| formula | space group | case | theory | remark | result |
|---|---|---|---|---|---|
| Si(100)-(2×1) with H-Si-Si-H surface dimers (one H per dimer atom) | - | B2H6 adsorbed, A = 1.18 nm² per cell | transition-state theory on HSE06-D3(BJ)//r2SCAN+rVV10 | not checked against measurements | log10 of the first-order rate constant for molecular desorption in s⁻¹ at 150 °C 12.6; log10 of the first-order rate constant for molecular desorption in s⁻¹ at 250 °C 13.0 |
| polar orthorhombic (Pca21) ZrO2 with Sr on 9.38% of the cation sites and compensating vacancies on 4.69% of the O sites | - | stress-free, one quasi-random Zr29Sr3O61 cell, single domain, axis 1 the long one and 3 along the polarization as counted from fluorite | r2SCAN+rVV10 | not checked against measurements | C44 66 GPa; C55 54 GPa; C66 78 GPa |
| the third transition state in the aqueous cleavage of the Si-O bond of SiF3-OSi(CH3)3 (a cluster model of a silylated oxide or low-k film) by acid hydrolysis with H3O⁺ | - | 3 further explicit waters, etchant at 1 mol/L, associative path; at this point: H transfer | ωB97M-V/SMD//B3LYP-D4 | - | Si-O Wiberg bond order (bond to the leaving group) 0.61; central Si atomic charge (IAO) 2.02 e; q_IAO(leaving O) -0.90 e |
| isolated B⁰–Ti⁰ atom pair | - | lowest-lying state found, classical elastic scattering, repulsive part of the interaction, vs. relative kinetic energy | scalar-relativistic r2SCAN | not checked against measurements | σ_MT(E = 100 eV) 1.84 Å²; σ_MT(E = 300 eV) 1.02 Å²; σ_MT(E = 1000 eV) 0.419 Å²; σ_MT(E = 3000 eV) 0.163 Å² |
| Ti(NH2)I adsorbed on the N/Ti-terminated TiN(100) surface | - | - | rev-vdW-DF2 | - | q_ads (Bader) -0.05 e; work function shift on adsorption at 1 adsorbate per 1.07 nm² 0.35 eV; ω_max of the adsorbate (harmonic) 3438 cm-1 |
| reaction Ir(acac)* + H* → Ir* + Hacac* on Ir(111) | - | Hacac: acetylacetone (enol), acac: acetylacetonate | optB88-vdW//rev-vdW-DF2 | the same calculation in rev-vdW-DF2 missed its lab check; only an estimate, as no saddle converged | energy barrier measured from the isolated adsorbed reactants 1.55 eV |
| an isolated pair of neutral Cl atoms | - | lowest electronic state found, relative to the separate atoms | scalar-relativistic ωB97M-V | not checked against measurements | pair interaction energy at an interatomic distance of 0.15 Å 10259.5 eV; pair interaction energy at an interatomic distance of 0.2 Å 5894.0 eV; pair interaction energy at an interatomic distance of 0.25 Å 3728.7 eV; pair interaction energy at an interatomic distance of 0.3 Å 2567.1 eV; pair interaction energy at an interatomic distance of 0.35 Å 1822.6 eV; pair interaction energy at an interatomic distance of 0.4 Å 1291.3 eV |
| gaseous RhCp(C2Me2) | - | name: (2-butyne)(cyclopentadienyl)rhodium | ωB97X-D3(BJ) | - | zero point energy (ZPE) 4.670 eV |
| short-circuited W(110)/Pca2_1-Hf0.5Zr0.5O2(001)/W(110) heterostructure | - | 8 cation planes thick, ordered alloy, bcc W strained to fit the film, abrupt single-domain model, polarization counted from cubic fluorite, with 1/6 O removed for each outermost cation at its top interface | LDA on r2SCAN+rVV10 geometries | not checked against measurements; such voltages were far off in lab checks, mostly with the wrong sign | built-in voltage V_bi (top minus bottom electron barrier, D = 0) -0.08 V |
| reaction TiF4* + Al* → TiF3* + AlF* on Al-terminated γ-TiAl(110) | - | - | optB88-vdW//rev-vdW-DF2 | the same calculation in rev-vdW-DF2 missed its lab check; the saddle is only one stage's, and another may be higher; DFT didn't follow the whole path | energy barrier measured from the isolated adsorbed reactants 0.42 eV |
| orthorhombic Al6Re | Cmcm | Al vacancy, Wyckoff position 8f, occupied by Al | r²SCAN | - | defect relaxation volume (224-site supercell) -3.7 Å3; shortest vacancy–Al distance 2.31 Å |
| RuCl4* + Zn* → RuCl3* + ZnCl* on Ru(0001) | - | - | harmonic transition-state theory on optB88-vdW//rev-vdW-DF2 | the same calculation in rev-vdW-DF2 missed its lab check on barriers; the saddle is only one stage's, and another may be higher; a lower path, on which other bonds change too, may exist; DFT didn't follow the whole path | log₁₀(k_1/s⁻¹), forward step, per site with θ = 1 for each adsorbed reactant, T = 200 °C 5.4; log₁₀(k_1/s⁻¹), forward step, per site with θ = 1 for each adsorbed reactant, T = 300 °C 6.9; log₁₀(k_1/s⁻¹), forward step, per site with θ = 1 for each adsorbed reactant, T = 400 °C 7.9; base-10 logarithm of the per-site reverse rate constant in s⁻¹ at 300 °C and unit coverages 9.2 |
| oxygen vacancy in amorphous mixed Ga–Zn oxide, metal ratio Ga:Zn = 5:1 | - | S7 (174-atom structural model) | HSE06 + transition-state theory with r2SCAN prefactors | a learned potential made the glass; not checked against measurements | E_a from an Arrhenius fit of the defect diffusivity over 100–400 °C, charge state +2 1.27 eV; log10 of the diffusion prefactor in cm²/s (charge +2, 100 to 400 °C) -2.2 |
| H3O⁺-assisted Si–O bond scission of Si(OH)F2-OH by aqueous HF | - | 3 additional explicit water molecules, 1 M preassociated etchant, associative pathway | r2SCAN-D4/SMD//B3LYP-D4 | this method missed its lab check; the change with temperature is unreliable | lg(k/s⁻¹) per bond from Eyring theory at 80 °C and c(preassociated etchant) = 1 mol/L 5.0 |
| reaction ScCp3(g) + 6 [AlH(CH3)2]2(g) → Al3Sc(s) + 3 AlCp(g) + 6 Al(CH3)3(g) + 3 H2(g) + 6 CH4(g) | - | - | RPBE//rev-vdW-DF2 | this method missed its lab check, putting depositions too far uphill | electronic energy change of the reaction, ΔE 1.84 eV; Gibbs free energy change at 200 °C for gaseous reactants and products each at 1 bar -5.15 eV; Gibbs free energy change at 300 °C for gaseous reactants and products each at 1 bar -6.58 eV; Gibbs free energy change at 400 °C for gaseous reactants and products each at 1 bar -7.98 eV |
| ion-pair dissociation of gaseous LaH into La⁺ and H⁻ by electron impact | - | - | ωB97M-V//ωB97X-D3(BJ) | not checked against measurements; spin-contaminated; an atom's spin-orbit lowering may be too small | 0 K thermochemical threshold energy 7.43 eV |
| defect complex of an oxygen vacancy and an added hydrogen atom near the a-Al2O3/a-InGaZnO4 heterointerface | - | in the amorphous InGaZnO4, 2.4 Å away from interface 1 | r²SCAN | one site in one model; shallow levels aren't counted; the passivant doesn't stay bonded at the defect; a nearby site is lower; a lower state of another sort isn't counted; includes a wider rearrangement of the stack | equilibrium charge state over the entire bandgap of amorphous InGaZnO4 3 e |
| amorphous SiO2 with 4.1×10¹⁴ OH/cm² | - | reaction O-[C6H15Si]* + MoCl5 → O-MoCl4* + [C6H15Si]Cl at a full inhibitor layer of (tert-butyl)(dimethylamino)dimethylsilane (bound by SiMe2(tBu)(NMe2) + H* → SiC6H15* + C2H7N; 2.1 per nm²), less one molecule per cell,, at a gas pressure of 10 Pa, in a 1.45 nm² simulation cell | transition-state theory on optB88-vdW//r2SCAN+rVV10 | not checked against measurements; one patch of a glass that a learned potential made; the slab has a lower form; with estimated vibrations | lg(k/s⁻¹) for the reaction starting from the adsorbed state, 400 °C -0.1 |
| cubic rocksalt (B1) AlN with 33.3% lutetium substitution on the cation sublattice | - | zero pressure, one Al32Lu16N48 SQS | HSE06 on r2SCAN+rVV10 geometries | this method missed its lab check | computed VBM–CBM gap (counting any defect levels) 2.6 eV |
| clean germanium (001) 2×1 surface under an equibiaxial in-plane strain of −1.5% | - | reaction Ge2H6(g) → GeH3* + GeH3* (dissociative adsorption; the two halves go to facing atoms of two dimer rows) at whichever two nearby dimer atoms give the lowest path (bare Ge and bare Ge), A = 2.48 nm² per surface cell | r2SCAN+rVV10 | - | Ge-Ge distance at the transition state (a bond that the reaction forms, shorter of two) 2.70 Å; Ge-Ge distance at the transition state (a bond that the reaction forms, longer of two) 2.95 Å; d(Ge–Ge) at the TS (bond cleaved) 2.70 Å; lower-bound estimate of the transition structure's imaginary frequency 115 cm-1 |
| hexagonal cadmium monosulfide | P63mc | I2 stacking fault on (0001) | LDA on r2SCAN geometries | - | change in electron potential energy across the fault in the direction of the cation face -0.061 eV |
| wurtzite GaN with B on 4.17% of the cation sites | - | stress-free, one quasi-random Ga46B2N48 cell, lowest unconstrained path found for polarization reversal in 48 formula units | r²SCAN | not checked against measurements | switching barrier E_b 108.6 meV per formula unit |
| Sr_Hf at the 180° domain wall on (010) in polar orthorhombic HfO2 (space group Pca2_1) | - | defect at (0, 0, 0) of the nonpolar prototype cell, charge state -2, one per 106 Å² of a Pbca-type wall that reverses the tetragonal pattern, keeps polar-layer registry and moves with O crossing the cation plane | r2SCAN on r2SCAN+rVV10 geometries | not checked against measurements; uncorrected for its images' field, which can attract the wall | domain-wall step barrier through the defect, easier direction 1.636 eV; E_a for the wall step through the defect, harder direction 1.730 eV; overall activation energy for the domain wall to cross the defect, easier direction 1.730 eV; overall energy barrier for the domain wall to pass the defect, harder direction 1.841 eV |
| gaseous 1,3-diisopropyltriazene (Htriaz) | - | C atom (bonded to H, N and 2 C; C-N 1.46 Å, C-C 1.52 to 1.53 Å), free gas-phase molecule | HSE06 ΔSCF on r2SCAN+rVV10 geometries | - | E_B(C 1s) (E_vac = 0, calibrated to one experimental line) 291.74 eV; E_B(C 1s) − E_B(C 1s of C bonded to 4 H in gas-phase CH4) 0.90 eV |
| P-doped amorphous SiO2 (PSG) with eight Si atoms for every P atom (simulation cell Si32P4O74) | - | reaction Si-O + H2O → Si-OH + H-O of one molecule with one Si-O bond, single site picked for low TS energy, d(Si–O) = 1.63 Å, attacked Si coordination 4 O, leaving O coordination 2 Si, ∠Si–O–Si = 126°, results at the TS | r2SCAN+rVV10 | the glass is a bond-switching model | QTAIM charge of the attacked Si center 3.26 e; Bader charge on the leaving O atom -1.56 e; Bader charge q of the O from the incoming molecule -1.43 e; AIM charge on the hydrogen atom being transferred 0.67 e |
| pristine W(110) | - | HfI4 adsorbed on a full inhibitor layer of trimethoxy(propyl)silane (bound by Si(nPr)(OMe)3 → SiC5H13O2* + CH2O* + ½ H2; 2.0 per nm²), A = 1.48 nm² per cell | r2SCAN+rVV10 | - | nearest-neighbor distance from the molecule's I to inhibitor H 3.06 Å; vertical distance of the precursor's Hf above the undisturbed layer's highest heavy atom 1.1 Å; adsorbate net charge from Bader analysis -0.11 e |
| adatom in the Mo/bcc-Mo(111) system | - | unreconstructed surface | RPBE | the same calculation in r2SCAN missed its lab check; this ideal face wouldn't be stable in equilibrium | migration energy barrier 1.96 eV |
| TiTaN2 | I41/amd | Cu on Ta's site, an ordered alloy | r²SCAN | - | QTAIM atomic charge q(Cu) 0.73 e; magnetic moment on the Cu atom 0.0 μ_B; relaxation volume 0.3 Å3; shortest Cu-N interatomic distance 2.08 Å |
| [Ti(NO2)(OH)3(H2O)] (solvent: water) | - | distorted octahedral, singlet, ligand bound by 2 O; ligand, in any protonation state: nitrite | B3LYP-D4/C-PCM with no outer waters | - | highest harmonic vibrational frequency 3819 cm-1 |
| Sn-O bond breaking by H3PO4(aq) in SnO2 modeled as a Sn(OH)3-OSn(OH)3 cluster | - | extra explicit waters: 3, etchant: 1 M, path: new group binds to the metal first | ωB97M-V/SMD//B3LYP-D4 | this method missed its lab check; includes the metal's uptake of water; the metal may hold too few waters; forms with a further bridge, which can be much lower, were left out | ΔE_elec of the product complex vs. separated reactants -144.6 kJ/mol |
| o-HfO2 (Pca2₁, polar) | - | film orientation (111), biaxial strain -3%, domain state: single, tensor axes: 1 = long axis, 3 = P direction from the fluorite reference | LDA | not checked against measurements | piezoelectric tensor component e33 -2.23 C m⁻²; piezoelectric tensor component e31 -0.94 C m⁻²; piezoelectric tensor component e32 -1.60 C m⁻²; piezoelectric tensor component e15 -0.06 C m⁻²; piezoelectric tensor component e24 0.79 C m⁻² |
| a-In–Ga–Zn–O with cation ratio In:Ga:Zn = 5:1:6 | - | O atom (neighbours In at 2.02 Å (which has 5 O), In at 2.19 Å (6 O), In at 2.20 Å (7 O); 2.93 Å from the defect) at an O vacancy (charge +2; the missing O was bonded to 1 In and 3 Zn; nearest metals Zn at 1.8 Å, Zn at 2.4 Å, Zn at 2.5 Å, Zn at 2.9 Å and In at 3.2 Å) | HSE06 on r2SCAN geometries | such values missed their lab check; a learned potential made the glass | ¹⁷O quadrupole coupling C_Q (eQV_zz/h) 5.99 MHz; electric-field-gradient (EFG) asymmetry η 0.57 |